Simulation summary

[RPBE//rev-vdW-DF2] NH adlayer on the Si/Ti-terminated C54-TiSi₂(131) surface (a < b < c), 1.11 nm² surface supercell (remark: not checked against measurements; the surface itself rearranges): average formation energy per adsorbate at a coverage of 10.9 nm⁻², relative to gas-phase NH₃ and H₂ = -0.13 eV, average formation energy per adsorbate at a coverage of 12.7 nm⁻², relative to gas-phase NH₃ and H₂ = -0.05 eV, average formation energy per adsorbate at a coverage of 14.5 nm⁻², relative to gas-phase NH₃ and H₂ = 0.06 eV, average formation energy per adsorbate at a coverage of 16.3 nm⁻², relative to gas-phase NH₃ and H₂ = 0.15 eV